Calculated properties

Crystal	Space group	Functional	Remark	Barrier to splitting adsorbed H2O in the try's functional [eV]	Transition-state energy for splitting H2O in the try's functional [eV]
AlGaHgO4 (110) surface	Imma	r²SCAN	on (110), nearest to Ga and O	0.12	-0.71